Calculated properties

When Ge on the P site (site 2 of 5) in In5AlP5Sb (P3m1, No. 156) (1 in 15) is calculated with DFT (LDA) (remark: doubtful: it includes the strain energy of another functional's geometry), the substitutional energy is 1.15 eV.
When Cu on the Mn site in MnBiVO5 (P1, No. 1) (1 in 4) is calculated with DFT-r2SCAN, the substitutional energy is 3.03 eV.
We ran r2SCAN+D3(BJ) on N on the S site (next to 2 Hf and 1 V) in Hf2ZrVS8 (P2/m, No. 10) (1 in 16) and found that its substitutional energy is 0.98 eV.
We ran DFT-r2SCAN on Zr on the Y site in YSc7 (Fm-3m, No. 225) (1 in 4) and found that its substitutional energy is -0.28 eV.
We ran PET-MAD-S 1.6 (machine-learned potential) on Se on the Br site (site 1 of 3) in KTl4Br5 (Immm, No. 71) (1 in 15) and found that its substitutional energy is 2.00 eV.
When Si on the Ge site in zirconium germanate (C2/c, No. 15) (1 in 4) is calculated with DFT-HSE06 (remark: doubtful: it includes the strain energy of another functional's geometry), the substitutional energy is -3.13 eV.
When Rh on the Au site in TiAu2 (I4/mmm, No. 139) (1 in 18) is calculated with r2SCAN+rVV10 (remark: doubtful: it includes the strain energy of another functional's geometry), the substitutional energy is -0.70 eV.
We ran MACE-MPA-0 (machine-learned potential) on Ag on the Pd site (site 2 of 2) in BaPd3Ge (Imma, No. 74) (1 in 18) and found that its substitutional energy is 0.62 eV.
When Ti on the Sn site in 1T-tin(IV) selenide (1 in 9) is calculated with DFT (LDA) (remark: doubtful: it includes the strain energy of another functional's geometry), the substitutional energy is -1.69 eV.
We ran optB88-vdW on Re on the Mn site in K2MnCl4Br2 (I4/mmm, No. 139) (1 in 4) (remark: doubtful: it includes the strain energy of another functional's geometry) and found that its substitutional energy is 1.46 eV.
When Zn on the Si site (4-fold site) in IrNiSi4 (R-3m, No. 166) (1 in 16) is calculated with OFR2 (remark: doubtful: it includes the strain energy of another functional's geometry), the substitutional energy is 0.38 eV.
We ran DFT-HSE06 on Ti on the Sc site in ScRh2Pt (P4/mmm, No. 123) (1 in 8) (remark: doubtful: it includes the strain energy of another functional's geometry) and found that its substitutional energy is 0.14 eV.
We ran DFT-HSE06 on Ta on the Nb site in NbRh2Pt (P4/mmm, No. 123) (1 in 8) and found that its substitutional energy is -0.36 eV.
When K on the Ba site in BaIrGa6 (P4/mmm, No. 123) (1 in 4) is calculated with DFT-PBEsol, the substitutional energy is 1.72 eV.
When In on the Sn site (9-fold site) in LaRh6Sn4 (P-6m2, No. 187) (1 in 12) is calculated with DFT-PBEsol, the substitutional energy is 1.00 eV.
When Bi substituting for Zr in ZrWMo2S8 (P3m1) (1 in 4) is calculated with DFT-HSE06 (remark: doubtful: it includes the strain energy of another functional's geometry), the substitutional energy is 6.15 eV.
When As substituting for Si in SrRh2SiGe (Cmme) (1 in 6) is calculated with rev-vdW-DF2 (remark: doubtful: it includes the strain energy of another functional's geometry), the substitutional energy is 0.37 eV.
We ran mBEEF on Bi on the Sn site (site 1 of 2) in MgGeSn2O6 (R3, No. 146) (1 in 8) (remark: doubtful: it includes the strain energy of another functional's geometry) and found that its substitutional energy is 1.77 eV.
When Nb substituting for Cd in Ag2CdSiS4 (Pmn21) (1 in 4) is calculated with r2SCAN+D3(BJ) (remark: doubtful: it includes the strain energy of another functional's geometry), the substitutional energy is 1.81 eV.
When Zn on the Au site in RbKAuP (P21/m, No. 11) (1 in 8) is calculated with DFT-HSE06 (remark: doubtful: it includes the strain energy of another functional's geometry), the substitutional energy is 1.35 eV.
We ran DFT-PBEsol on Si substituting for Ga in VNiGa (P-6m2) (1 in 12) and found that its substitutional energy is -0.79 eV.
We ran DFT-HSE06 on In on the Al site in ZrNbAlC (P63mc, No. 186) (1 in 8) (remark: doubtful: it includes the strain energy of another functional's geometry) and found that its substitutional energy is 0.17 eV.
When Mg on the Ag site in ScAgZn2 (F-43m, No. 216) (1 in 8) is calculated with DFT-r2SCAN, the substitutional energy is 0.33 eV.
When Hf on the Nb site (next to 4 Mo and 4 Rh) in Nb4Mo3Rh (Pmmm, No. 47) (1 in 16) is calculated with PET-MAD-S 1.6 (machine-learned potential), the substitutional energy is -0.45 eV.